{"compound": "otherwise H-covered 4H-SiC(000-1)", "system": "reaction SiH3* → SiH2* + H* (decomposition of an adsorbed fragment; the group's H moves to a surface C atom that is two bonds from its site) at two neighbouring top atoms (C-SiH3 and bare C), 0.98 nm² cell", "method": "r2SCAN+rVV10", "d(H–C) at the TS (bond formed) [Å]": 1.56, "d(Si–H) at the TS (bond cleaved) [Å]": 1.74, "νi(TS), lower bound [1/cm]": 1465}